Ru$_5$GeSi$_2$ (P2/m), -3% biaxial strain in the (100) plane, other dimensions held / PBE / average nearest-neighbor distance ⟨d$_{NN}$⟩: 2.399 Å / shortest Ru–neighbor distance in the first coordination shell: 2.321 Å / longest center-to-vertex distance in the Ru coordination polyhedron: 2.925 Å
CrNi$_3$ (R$\bar{3}$m), -3.6% biaxial strain in the (0001) plane, other dimensions held / PBE / average nearest-neighbor distance ⟨d$_{NN}$⟩: 2.400 Å / shortest Ni–neighbor distance in the first coordination shell: 2.400 Å / longest center-to-vertex distance in the Ni coordination polyhedron: 2.478 Å
ThSb$_2$ (P4/nmm), +1.5% biaxial strain in the (110) plane, other dimensions held / PBEsol / average nearest-neighbor distance ⟨d$_{NN}$⟩: 3.155 Å / shortest Sb–neighbor distance in the first coordination shell: 3.087 Å / longest center-to-vertex distance in the Sb coordination polyhedron: 3.351 Å
beta-NaFeO2-type ZnGeN$_2$, +3% uniaxial strain along [010], other dimensions held / PBE / average nearest-neighbor distance ⟨d$_{NN}$⟩: 1.939 Å / shortest Zn–neighbor distance in the first coordination shell: 2.081 Å / longest center-to-vertex distance in the Zn coordination polyhedron: 2.113 Å